First-principles data

Calculations on Co3Ga2 [No. 123] with PBEsol+DMFT yield a max. long-lived d moment (PM state) of 1.522 μ_B, an instantaneous d-shell moment (maximum over sites) of 1.838 μ_B and a quasiparticle mass renormalization of 2.818.